Compound  Functional  Binding energy [meV/Å²]  Spacing [Å]  Interface dipole [eV]
ZrS2 on PdSe2  r2SCAN+rVV10  14.1  3.21  0.142
bilayer with MoxW1−xS2 (x = 0.75) on top of HfSe2  r2SCAN+rVV10  15.6  3.43  0.00517